With transition-state theory on ωB97M-V//r2SCAN+rVV10, we obtain for RuO4 adsorbed on α-cristobalite SiO2(101) surface with 4.9 NH2 groups per nm² (in-plane cell area 1.63 nm²) (remark: not checked against measurements; the slab has a lower form; the surface is metastable, as it has a lower form) a log10 of the rate constant for non-dissociative desorption in s⁻¹ at 150 °C of 12.4.